Simulation summary

clean tungsten (110) surface, reaction Mo(NMe2)4 → C8H23MoN4* + H* (by C-H scission; Mo(NMe2)4 = tetrakis(dimethylamido)molybdenum) at a full inhibitor layer of aniline (bound by aniline → C6H6N* + ½ H2; 2.7 per nm²), less one molecule per cell,, surface cell area 1.48 nm² / optB88-vdW//r2SCAN+rVV10 (remark: not checked against measurements) / E(adsorbed products) − E(separated reactants) -1.50 eV